Computed values

Crystal	Case	Theory	Remark	Result
originally adsorbate-free amorphous InGaZnO4 following an uptake of 0.9 HF per nm²	cell area 1.16 nm²	r2SCAN+rVV10	from a provisional projection; one patch of a glass that a learned potential made	mean ICOHP of the intact back bonds to O before the modification (surface In bonded to 1 F of the added atoms) -4.69 eV; mean ICOHP of the intact back bonds to O after the modification (surface In bonded to 1 F of the added atoms) -4.23 eV
amorphous HfO2 with 6.7 OH per nm², after adsorbing 5.0 HF per nm²	1.20 nm² cell	r2SCAN+rVV10	a rebuilt layer, which a real surface needn't reach; from a provisional projection; one patch of a glass that a learned potential made	mean ICOHP of the intact back bonds to O before the modification (surface Hf bonded to 1 F of the added atoms) -4.81 eV; mean ICOHP of the intact back bonds to O after the modification (surface Hf bonded to 1 F of the added atoms) -4.71 eV
hydroxylated anatase TiO2(001), with 4.7 terminal OH per nm², after replacing 1.6 OH per nm² by Cl	1.28 nm² cell	r2SCAN+rVV10	from a provisional projection	mean ICOHP of the intact back bonds to O before the modification (surface Ti bonded to 1 Cl of the added atoms) -4.66 eV; mean ICOHP of the intact back bonds to O after the modification (surface Ti bonded to 1 Cl of the added atoms) -4.89 eV